Formula; Space group; Functional; Result
Li3PaI2Cl6; C2/m; r2SCAN shifted to the HSE06 gap + spin-orbit coupling; "theoretical onset above band gap 0.03 eV; onset of direct absorption at 10 per μm 2.35 eV; direct absorption at 589 nm 0.48 per μm; efficiency of an ideal solar cell 0.5 μm thick by direct absorption 21.7 %"
trigonal SrAgRhF6 (strontium silver rhodium fluoride); P312; r2SCAN; bulk modulus 60 GPa
orthorhombic ScCoSi2 (scandium cobalt silicide); Cmcm; r2SCAN; "mean Bader charge (Sc) 1.53 e; mean Bader charge (Co) -0.94 e; mean Bader charge (Si) -0.29 e"
orthorhombic La2RuRh4B4 (lanthanum ruthenium rhodium boride); Fmmm; r2SCAN; bulk modulus 191 GPa
triclinic C15H17N3O2; P-1; r2SCAN+rVV10; volume 8.6 Å³/atom
tetragonal V2MnRh intermetallic; P4/mmm; r2SCAN; volume 13.5 Å³/atom
trigonal Li3NdBi2 intermetallic; P-3m1; r2SCAN; "field gradient Vzz (Bi) 2.70 ×10²¹ V/m²; field gradient's asymmetry (Bi) 0.00; quadrupole coupling size (Bi) 27.6 MHz; highest NQR line (Bi) 4.59 MHz"
monoclinic KHS3; P21; r2SCAN; "electron density of states mass 1.8 m_e; effective density of conduction states at 300 K 6e+19 per cm³; distance to the next conduction band 0.33 eV; hole mass 1.8 m_e; hole density of states mass 2.6 m_e; effective density of valence states at 300 K 1e+20 per cm³"